Crystal  Space group  Case  Theory  Calculated energy band gap [eV]
Ru₅Ga₃  Cmmm, no. 65  -  PBEsol  0.00
Co₂PtNi  Amm2, no. 38  -  LDA  0.00
SiCoGe  Pnma, no. 62  -  PBEsol+DMFT  0.00
Sr₄CrFeO₆  C2/m, no. 12  uniaxial strain ∥ [001]: -1.6%  LDA  0.00